Computed values

[r2SCAN meta-GGA] CrMnSi2 [P21], (010) surface: γ_surf = 1.96 J/m2
[r2SCAN meta-GGA] CaLa₂SnN [P4/mmm, no. 123], (1 0 0) slab: γ_surf = 0.75 J/m2
[r2SCAN+rVV10] lithium nitrate [R3̄c, no. 167]: density ρ = 2.48 g cm⁻³, decomposition energy ΔE_d (compound minus competing phases) = -278 meV/atom, E_coh per atom = 4.08 eV per atom; vs experiment: density 2310 kg/m³, or 2.31 g/cm³
[r2SCAN+U] SrV₃O₉ [C222₁, no. 20] (remark: not an altermagnet): current spin polarization P (maximized over direction) = 0.00 %, largest altermagnetic band splitting = 0.00 eV, average altermagnetic (AM) splitting of opposite-spin bands = 0.000 eV